Q: What does r2SCAN meta-GGA give for Al3BN4 [Cm]?
A: The energy of formation is -1.31 eV per atom.

Task: estimate the r2SCAN meta-GGA result for Sn3Ba9O2 [P-3m1].
Answer: energy of formation -1.26 eV per atom

Q: What does r2SCAN meta-GGA give for Mg3TiO8B2 [P21/m]?
A: The energy of formation is -2.89 eV per atom.

Q: What does r²SCAN+rVV10 give for Al2TeSe4 [I4/m]?
A: The energy of formation is -0.72 eV per atom.

Q: What does r2SCAN meta-GGA give for ordered Sn0.25Ge0.25Si0.5 [I-42d]?
A: The energy of formation is 0.10 eV per atom.

Task: estimate the r2SCAN meta-GGA result for Ni6ScAs4 [P-6m2].
Answer: energy of formation -0.46 eV per atom

Task: estimate the r2SCAN meta-GGA result for Zr3InN2 [P63/mmc].
Answer: energy of formation -1.44 eV per atom

Task: estimate the r2SCAN meta-GGA result for HoHg3 [P63/mmc].
Answer: energy of formation -0.41 eV per atom

Q: What does r²SCAN+rVV10 give for ZrTe3 [P21/m]?
A: The energy of formation is -0.83 eV per atom.

Task: estimate the r2SCAN meta-GGA result for RuSc6Te2 [P-62m].
Answer: energy of formation -0.79 eV per atom

Q: What does r2SCAN meta-GGA give for Pd6S [P-31c]?
A: The energy of formation is -0.15 eV per atom.

Q: What does HSE06 hybrid DFT give for ordered ZnSe0.875S0.125 [F-43m]?
A: The energy of formation is -0.88 eV per atom.

Task: estimate the r2SCAN meta-GGA result for Ni3Sc2Ge5 [Cmc21].
Answer: energy of formation -0.53 eV per atom

Task: estimate the r2SCAN meta-GGA result for CaFe5As3 [P21/m].
Answer: energy of formation -0.32 eV per atom

Task: estimate the r2SCAN meta-GGA result for NiHoSb2 [P4/nmm].
Answer: energy of formation -0.74 eV per atom

Task: estimate the r2SCAN meta-GGA result for Gd6FeBi2 [P-62m].
Answer: energy of formation -0.55 eV per atom

Q: What does HSEsol give for AlSc7Ag8Cs16Br48 [Fm-3m]?
A: The energy of formation is -1.66 eV per atom.

Q: What does r2SCAN meta-GGA give for ZnCu2GeTeS3 [Cm]?
A: The energy of formation is -0.44 eV per atom.

Q: What does HSE06+D3 give for Ag2Cs3F6 [C2/c]?
A: The energy of formation is -2.10 eV per atom.

Task: estimate the r2SCAN meta-GGA result for OsSc6O12 [R-3].
Answer: energy of formation -3.27 eV per atom

Task: estimate the r2SCAN meta-GGA result for NaCu2O2 [Pnma].
Answer: energy of formation -1.00 eV per atom

Q: What does r2SCAN meta-GGA give for IrSc3O6 [R-3]?
A: The energy of formation is -3.04 eV per atom.

Q: What does r2SCAN meta-GGA give for Y3SnSe2 [C2/c]?
A: The energy of formation is -1.68 eV per atom.

Task: estimate the r2SCAN meta-GGA result for Sc4SiTe3 [P2/c].
Answer: energy of formation -1.23 eV per atom